{"compound": "CdTe", "system": "sodium substitutional on cadmium (Na_Cd)", "method": "DD-RSH-CAM", "r_min(Na–Te), charge state q = +1 [Å]": 2.81, "distance of the Na atom from the lattice site, charge +1 [Å]": 0.98, "r_min(Na–Te), charge state q = -1 [Å]": 2.87, "distance of the Na atom from the lattice site, charge -1 [Å]": 0.19}